First-principles data

Within r2SCAN meta-GGA, BaAg2GeS4 in I-42m, No. 121 is found to have a magnetic moment of 0.0 μ_B/atom.

Within r²SCAN+rVV10, Ac4GeTe3 in Cmmm, No. 65 is found to have a magnetic moment of 0.0 μ_B/atom.

BaPt2SnBi in P21/m was studied in r2SCAN meta-GGA, where its ΔHf equals -0.8 eV/atom.

Within r2SCAN meta-GGA, Y2MoO6 in P2_12_12_1, No. 19 is found to have a ρ of 5.30 g cm⁻³, a decomposition energy (negative if stable) of 37 meV/atom and a cohesive energy (E_coh) of 6.61 eV/atom.

The (01-15) face of ZrTa2C2 in R-3m, No. 166 was studied in r2SCAN meta-GGA, where its work function φ equals 4.1 eV.

Cd5Te4S in R3m was studied in G0W0@r²SCAN, where its theoretical Eg (G0W0) equals 1.36 eV.

Within HSE06 hybrid DFT, AlSb(BO3)2 in C2, No. 5 is found to have a ΔHf of -2.4 eV/atom.

HfP2S6 in Fdd2, No. 43 was studied in HSE06 hybrid DFT, where its theoretical smallest direct gap equals 3.40 eV, its theoretical band gap in the presence of spin-orbit coupling equals 3.31 eV, its ρ equals 2.79 g cm⁻³ and its decomposition energy (negative if stable) equals -32 meV/atom.

B2CS in I-42d, No. 122 was studied in r2SCAN meta-GGA, where its mean atomic volume equals 9 Å3/atom.

Within DD-r²SCANH with spin-orbit coupling, Mg3CdSe4 in P-43m is found to have a theoretical electronic band gap of 3.7 eV.

The (112) face of Y2Ir2Ge in Immm, No. 71 was studied in r2SCAN meta-GGA, where its surface energy γ equals 1.3 J m-2.

Within r2SCAN meta-GGA, ScNb4C4 in C2/m is found to have a bulk modulus B0 of 227 GPa.

Within r²SCAN+rVV10, AgAu3In4Te8 in P1 is found to have a shear modulus of 15 GPa and an elastic modulus of 41 GPa.

The (010) surface of Y2GaAs in Cmcm was studied in RPBE, where its RPBE adsorption energy of H equals -0.27 eV.

Within r²SCAN+U, CaCoGeO4 in Pnma (remark: the magnetic order is undecided) is found to have a largest atom-resolved magnetic moment of 2.64 μ_B, a μ_0M_s of 0.39 T and an E(lowest non-FM order) − E(FM) of 0.0 meV per magnetic atom.

L12 TaCo3 (non-spin-polarized) was studied in r2SCAN meta-GGA, where its ΔHf equals -0.1 eV/atom.

Within r2SCAN meta-GGA, PbBiO(AsO4) in C2/m, No. 12 is found to have a mean atomic volume of 15 Å3/atom.

MnBe8Sn3Si4P16 in I-4, No. 82 was studied in r2SCAN meta-GGA, where its ρ equals 3.15 g cm⁻³, its decomposition energy (negative if stable) equals 62 meV/atom, its cohesive energy (E_coh) equals 3.97 eV/atom and its DOS at the Fermi level equals 0.07 per eV per atom.

Within r2SCAN meta-GGA, the (100) face of TaGe in P2_13, No. 198 is found to have a work function φ of 4.2 eV.

ZnSb4Te7 in P-3m1 was studied in HSE06 hybrid DFT, where its theoretical smallest direct gap equals 0.28 eV and its theoretical band gap in the presence of spin-orbit coupling equals 0.10 eV.

Within r2SCAN meta-GGA, Sc3In2Ga in P4/mmm, No. 123 is found to have a shear modulus of 40 GPa and an elastic modulus of 102 GPa.

Sc2MnNi3 in P63/mmc was studied in r2SCAN meta-GGA, where its mean atomic volume equals 14 Å3/atom.

YRh3As2 in C2/m, No. 12 was studied in r2SCAN meta-GGA, where its theoretical electronic band gap equals 0.0 eV.

Within HSE06 hybrid DFT, La10Bi8O27 in P1, No. 1 is found to have a theoretical smallest direct gap of 2.31 eV, a theoretical band gap in the presence of spin-orbit coupling of 2.19 eV, a ρ of 7.10 g cm⁻³ and a decomposition energy (negative if stable) of 6 meV/atom.